Computed values

CaGa2Se4 (Fddd), Mg on Ga's site, site 32h at 0.08 0.3 0.25 by r2SCAN with HSE06 band edges (remark: further charges may be stable) -> unpaired-electron count n_unp at a net charge of 0 1, unpaired-electron count n_unp at a net charge of -1 0.00
scandium gallium nitride (ScGa7N8) (Cm), substitutional magnesium impurity at the gallium site (Mg_{Ga}), 4b site (0.25, 0.25, 0.5) by r2SCAN with HSE06 band edges (remark: further charges may be stable) -> unpaired-electron count n_unp at a net charge of 0 1, unpaired-electron count n_unp at a net charge of -1 0.00
TaZnO3F (P-1), substitutional europium impurity at the zinc site (Eu_{Zn}) by r2SCAN with HSE06 band edges -> unpaired-electron count n_unp at a net charge of +2 5, unpaired-electron count n_unp at a net charge of +1 6, unpaired-electron count n_unp at a net charge of 0 7
barium strontium oxide (Ba4SrO5) (I4/m), substitutional vanadium impurity at the strontium site by r2SCAN with HSE06 band edges (remark: further charges may be stable) -> unpaired-electron count n_unp at a net charge of +3 0.00, unpaired-electron count n_unp at a net charge of +2 1, unpaired-electron count n_unp at a net charge of +1 2
cubic BaZrO3 (Pm-3m), N on O's site by r2SCAN with HSE06 band edges -> unpaired-electron count n_unp at a net charge of +3 2, unpaired-electron count n_unp at a net charge of +2 1, unpaired-electron count n_unp at a net charge of +1 0.00, unpaired-electron count n_unp at a net charge of 0 1, unpaired-electron count n_unp at a net charge of -1 0.00
SrMgGe (Pnma), interstitial Ge by r2SCAN with HSE06 band edges -> unpaired-electron count n_unp at a net charge of 0 2
YBiSe3 (P21/m), Bi on Se's site, site 2e at 0.75 0.25 -0.02 by r2SCAN+rVV10 with HSE06 band edges (remark: further charges may be stable) -> unpaired-electron count n_unp at a net charge of +3 0.00, unpaired-electron count n_unp at a net charge of 0 1, unpaired-electron count n_unp at a net charge of -1 0.00
tetragonal garnet CaGeO3, calcium self-interstitial (Ca_{i}) by r2SCAN with HSE06 band edges -> unpaired-electron count n_unp at a net charge of +2 0.00, unpaired-electron count n_unp at a net charge of +1 1, unpaired-electron count n_unp at a net charge of 0 0.00
gallium aluminum nitride (GaAl2N3) (Cm), substitutional magnesium impurity at the aluminum site (Mg_{Al}), 2a site at (0.39, 0, 0.28) by r2SCAN with HSE06 band edges (remark: further charges may be stable) -> unpaired-electron count n_unp at a net charge of 0 1, unpaired-electron count n_unp at a net charge of -1 0.00
ZnSc2S4 (Fd-3m), interstitial S by r2SCAN with HSE06 band edges -> unpaired-electron count n_unp at a net charge of +2 0.00, unpaired-electron count n_unp at a net charge of +1 1, unpaired-electron count n_unp at a net charge of 0 0.00
Sr5Ga6O14 (P21/c), F on O's site, site 4e at 0.11 0.72 0.91 by r2SCAN with HSE06 band edges -> unpaired-electron count n_unp at a net charge of +1 0.00, unpaired-electron count n_unp at a net charge of 0 1, unpaired-electron count n_unp at a net charge of -1 0.00
Ag2B2SeS3 (C2), selenium-on-sulfur antisite (Se_{S}), 2b site (0, 0.3, 0.5) by r2SCAN with HSE06 band edges -> unpaired-electron count n_unp at a net charge of 0 0.00, unpaired-electron count n_unp at a net charge of -1 1
SnBe2SiAs4 (I-4), vacant silicon site (Va_{Si}) by r2SCAN with HSE06 band edges (remark: further charges may be stable) -> unpaired-electron count n_unp at a net charge of +1 1, unpaired-electron count n_unp at a net charge of 0 0.00
BaSnS3 (Pnma), interstitial S by r2SCAN+rVV10 with HSE06 band edges -> unpaired-electron count n_unp at a net charge of +2 0.00, unpaired-electron count n_unp at a net charge of +1 1, unpaired-electron count n_unp at a net charge of 0 0.00
AgLa3SiSe7 (P6_3), substitutional manganese impurity at the lanthanum site (Mn_{La}) by r2SCAN with HSE06 band edges (remark: further charges may be stable) -> unpaired-electron count n_unp at a net charge of +2 2, unpaired-electron count n_unp at a net charge of 0 4, unpaired-electron count n_unp at a net charge of -1 5
GaAgSeS (I2_12_12_1), vacant sulfur site (Va_{S}) by r2SCAN with HSE06 band edges -> unpaired-electron count n_unp at a net charge of +2 0.00, unpaired-electron count n_unp at a net charge of 0 0.00, unpaired-electron count n_unp at a net charge of -1 1
ScTeO3F (Pnna), substitutional zirconium impurity at the scandium site (Zr_{Sc}), Wyckoff position 4c at (0.25, 0, 0.18) by r2SCAN with HSE06 band edges -> unpaired-electron count n_unp at a net charge of +1 0.00, unpaired-electron count n_unp at a net charge of 0 1, unpaired-electron count n_unp at a net charge of -1 0.00
InSiO3 (P-31m), vacant oxygen site (Va_{O}) by r2SCAN with HSE06 band edges -> unpaired-electron count n_unp at a net charge of +2 0.00, unpaired-electron count n_unp at a net charge of +1 1, unpaired-electron count n_unp at a net charge of 0 0.00
Ba2P2TeO9 (P-1), C on O's site, site 2i at 0.47 0.7 0.81 by r2SCAN with HSE06 band edges -> unpaired-electron count n_unp at a net charge of +4 0.00, unpaired-electron count n_unp at a net charge of +2 0.00, unpaired-electron count n_unp at a net charge of +1 1, unpaired-electron count n_unp at a net charge of -1 1, unpaired-electron count n_unp at a net charge of -2 0.00
bixbyite In2O3 (Ia-3), substitutional cerium impurity at the indium site (Ce_{In}), Wyckoff position 24d at (0.28, 0, 0.25) by r2SCAN with HSE06 band edges (remark: further charges may be stable) -> unpaired-electron count n_unp at a net charge of +1 0.00, unpaired-electron count n_unp at a net charge of 0 1
magnesium gallium fluoride (MgGaF5) (C222_1), substitutional sulfur impurity at the fluorine site (S_{F}), 4a site at (0.66, 0, 0) by r2SCAN with HSE06 band edges (remark: further charges may be stable) -> unpaired-electron count n_unp at a net charge of +3 0.00, unpaired-electron count n_unp at a net charge of +2 1, unpaired-electron count n_unp at a net charge of +1 0.00, unpaired-electron count n_unp at a net charge of 0 1, unpaired-electron count n_unp at a net charge of -1 0.00
pseudowollastonite-type BaGeO3, oxygen self-interstitial (O_{i}) by r2SCAN with HSE06 band edges -> unpaired-electron count n_unp at a net charge of +1 1, unpaired-electron count n_unp at a net charge of 0 0.00, unpaired-electron count n_unp at a net charge of -2 0.00
CaAl2Si2-type Cd2BaAs2 (P-3m1), cadmium-on-arsenic antisite (Cd_{As}) by r2SCAN+rVV10 with HSE06 band edges (remark: further charges may be stable) -> unpaired-electron count n_unp at a net charge of +3 0.00, unpaired-electron count n_unp at a net charge of +2 1
SrGeTeO6 (P312), germanium-on-tellurium antisite (Ge_{Te}) by r2SCAN with HSE06 band edges (remark: further charges may be stable) -> unpaired-electron count n_unp at a net charge of 0 2, unpaired-electron count n_unp at a net charge of -1 1, unpaired-electron count n_unp at a net charge of -2 0.00